compound & case & method & remark & result \\
\hline
a-HfO$_2$ with a surface OH coverage of 6.7 per nm² & tris(cyclopentadienyl)lanthanum adsorbed on a full inhibitor layer of aniline (bound by aniline + OH* → C6H6N* + H2O; 4.2 per nm²), at a gas pressure of 10 Pa, in a 1.19 nm² simulation cell & transition-state theory on rev-vdW-DF2//r²SCAN+rVV10 & not checked against measurements; one patch of a glass that a learned potential made; with estimated vibrations & log10(θ) at adsorption-desorption equilibrium for the intact molecule, 250 °C, reactions ignored -7.2 \\
bare (100) face of TiN & MoO2Cl2 adsorbed on a full inhibitor layer of pyrrole (bound by pyrrole → C4H4N* + ½ H2; 3.9 per nm²), less one molecule per cell,, surface cell area 1.78 nm² & transition-state theory on rev-vdW-DF2//r²SCAN+rVV10 & not checked against measurements; with estimated vibrations & Arrhenius desorption activation energy of the intact molecule at 400 °C 3.01 eV; log10 of the rate constant for non-dissociative desorption in s⁻¹ at 250 °C -9.9; log10 of the rate constant for non-dissociative desorption in s⁻¹ at 400 °C -3.4; log10 of the rate constant for non-dissociative desorption in s⁻¹ at 550 °C 0.7 \\
clean Ru(0001) & reaction AlHMe2 → AlCH3* + H* + CH3* (in which further bonds part too; AlHMe2 = hydridodimethylaluminium), surface cell area 1.01 nm² & r²SCAN+rVV10 & not checked against measurements & adsorbed-product state energy with respect to the isolated reactants (with annealing of the surface) -3.79 eV \\
clean Cu(111) & reaction C5H7N2* + H2 → IMe + H* at a full inhibitor layer of 1,3-dimethylimidazol-2-ylidene (bound by IMe → C5H7N2* + ½ H2; 3.4 per nm²), surface cell area 1.48 nm² & RPBE//r²SCAN+rVV10 & r2SCAN+rVV10 missed its lab check on layers' densities and losses; a higher saddle may lie on the way & E$_{TS}$ − E$_{IS}$, with the adsorbed state as initial state (IS) 1.21 eV; E$_{TS}$ − E(separated reactants) 1.23 eV; largest barrier from any local minimum along the path 0.83 eV \\
methyl-terminated amorphous SiO$_2$ with residual OH (2.8 Si-CH$_3$ and 1.4 OH per nm²), a model of SiOCH & reaction O-[C3H9Si]* + Co(iPr-amd)2 → O-Co(iPr-amd)* + [C3H9Si]iPr-amd (Co(iPr-amd)2 = bis(N,N'-diisopropylacetamidinato)cobalt) at a full inhibitor layer of (dimethylamino)trimethylsilane (bound by SiMe3(NMe2) + H* → SiC3H9* + C2H7N; 0.7 per nm²), at a gas pressure of 10 Pa, in a 1.45 nm² simulation cell & transition-state theory on ωB97M-V//r²SCAN+rVV10 & not checked against measurements; one patch of a glass that a learned potential made; the slab may have a lower form; with estimated vibrations & log10(r$_{net}$ / s⁻¹) per site at 150 °C, competing reactions neglected -18.7; log10(r$_{net}$ / s⁻¹) per site at 250 °C, competing reactions neglected -16.0; log10(r$_{net}$ / s⁻¹) per site at 350 °C, competing reactions neglected -14.2 \\
hydroxylated monoclinic ZrO2(-111), with 4.5 bridging OH per nm², carrying the product of O-H* + Ru(cymene)(chd) → O-Ru(cymene)(chd·H)* & reaction Ru(cymene)(chd·H)* + H2 → RuH(cymene)* + chd·H2, at a gas pressure of 10 Pa, in a 1.33 nm² simulation cell & transition-state theory on ωB97M-V//r²SCAN+rVV10 & not checked against measurements & Arrhenius activation energy for desorption of the gaseous product at 250 °C 1.03 eV; log10 of the desorption rate constant of the gaseous product in s⁻¹ at 250 °C 8.2 \\
a-MoO$_3$ with 4.1 OH/nm² (Mo native oxide model) & reaction MoCp2H2 → MoH(C5H5)2* + H* (MoCp2H2 = bis(cyclopentadienyl)dihydridomolybdenum), at a gas pressure of 10 Pa, in a 1.46 nm² simulation cell & transition-state theory on HSE06-D3(BJ)//r²SCAN+rVV10 & r2SCAN+rVV10 missed its lab check on sticking probabilities; one patch of a glass that a learned potential made; the path was followed in a higher electronic state; the product can fall back, so it assumes a further step that takes 1 s & log10(r$_{net}$ / s⁻¹) per site at 150 °C, competing reactions neglected -16.5; log10(r$_{net}$ / s⁻¹) per site at 250 °C, competing reactions neglected -13.3; log10(r$_{net}$ / s⁻¹) per site at 350 °C, competing reactions neglected -11.2; log10(r$_{net}$ / s⁻¹) per site at 450 °C, competing reactions neglected -9.7 \\
bare W(110) & (tert-butyl)(dimethylamino)dimethylsilane adsorbed, 1.13 nm² cell, gas at 10 Pa & transition-state theory on optB88-vdW//r²SCAN+rVV10 & not checked against measurements & log10(θ) at adsorption-desorption equilibrium for the intact molecule, 250 °C, reactions ignored -6.6 \\
clean Mo(110) & reaction MoO2Cl2 → MoO2Cl2* (between the inhibitors) at a full inhibitor layer of CF3C2H4SH (bound by CF3C2H4SH → C3H4SF3* + ½ H2; 5.9 per nm²), surface cell area 1.54 nm² & optB88-vdW//r²SCAN+rVV10 & not checked against measurements; other bonds change too; the inhibitors move aside, over an unknown barrier & final-state energy with products adsorbed, relative to reactants at infinite separation -1.88 eV \\